Calculated properties

* Pt₆Zn₂N [P4/mmm]: PBEsol (remark: without LO-TO splitting) highest phonon wavenumber at q = 0 (without LO–TO splitting) 477 cm-1
* gamma-Ge₃N₄, +1.5% [111] uniaxial strain: HSE06 calculated lowest direct bandgap 3.362 eV
* In₄C₂SSe [I4̄]: PBEsol heat of formation 0.17 eV atom⁻¹
* LuMgNO [P4/mmm]: HSE06 conduction-band effective mass 0.27 m₀
* PtNiO₄ [C2/m]: rVV10 mean atomic volume 11.0 Å3/atom
* TaNbW₂ [Imm2]: MACE-MPA-0 (machine-learned potential) heat of formation -0.08 eV atom⁻¹
* BaLaCu2Ge2 [P-3m1]: HSE12+SOC mean density of states in a window of roughly ±0.2 eV centred on E_F 0.325 states/eV per atom
* Si₄Sn₃Ge [P1]: HSE06 highest Γ-point phonon frequency of the simulation cell 486.3 cm-1, ΔE_mix vs. C2/c SiGe and C2/c SiSn 15.10 meV atom⁻¹